Simulation summary

Task: estimate the PBEsol result for randomly placed Nb atoms on Rh sites in Rh (space group Fm-3m) (5.8 per 100 lattice sites).
Answer: mass density 12.4 g/cm3 and volume change relative to the perfect crystal with the same number of lattice sites (uncertainty at least 0.5 percentage points) 1.7 %